Calculated properties

Task: estimate the PBE+U result for a (001)-oriented tetragonal scheelite bismuth orthovanadate surface [I4₁/a] (8.7 Å thick film).
Answer: calculated smallest direct gap 2.244 eV

Task: estimate the LDA result for a (010)-oriented orthorhombic platinum silicide surface (5.5 Å thick film).
Answer: density of states within about 0.4 eV of the Fermi level 0.425 states/eV per atom